Calculated properties

We ran r2SCAN+rVV10 on CuMgP [F-43m] and found that its total magnetic moment per atom is 0.00 μ_B/atom.
When alpha-PbO [P4/nmm] is calculated with vdW-DF-cx, the total magnetic moment per atom is 0.00 μ_B/atom.
When Ba2CePtO6 [Fm-3m] is calculated with r2SCAN+U, the total magnetic moment per atom is 0.00 μ_B/atom.
We ran HSE06+D3 on CuAgSrTe2 [Pnma] and found that its total magnetic moment per atom is 0.00 μ_B/atom.
We ran r2SCAN+U on Cu16AgLa7O32 [P2] (remark: the magnetic order is undecided) and found that its total magnetic moment per atom is 0.11 μ_B/atom.
When Si41C39 [P-4] is calculated with r²SCAN, the total magnetic moment per atom is 0.00 μ_B/atom.
We ran r2SCAN+rVV10 on Al4B6O15 [R3] and found that its total magnetic moment per atom is 0.00 μ_B/atom.
When Ga23Si2As12P11 [Cm] is calculated with HSE, the total magnetic moment per atom is 0.00 μ_B/atom.
We ran r²SCAN on Ba2CeCu4O8 [Cmmm] and found that its total magnetic moment per atom is 0.00 μ_B/atom.
We ran r²SCAN on Ni15O14 [C2/m] and found that its total magnetic moment per atom is 0.00 μ_B/atom.
When W3TiNiO12 [R-3] is calculated with HSE (remark: the magnetic order is undecided), the total magnetic moment per atom is 0.12 μ_B/atom.
We ran optB86b-vdW on Nb3Si2Se6F6 [P321] and found that its total magnetic moment per atom is 0.00 μ_B/atom.